GaIn2Se2S, two-dimensional (2D) nanosheet, uniaxially strained by +0.75% along a shortest lattice vector; GGA-PBEsol; lattice constant a: 3.876 Å; b lattice parameter: 19.97 Å; nearest-neighbor distance averaged over all atoms: 2.515 Å; thickness between the outermost atoms: 5.243 Å; minimum distance from In to its nearest neighbors: 2.547 Å; maximum distance from In to its first-shell neighbors: 2.765 Å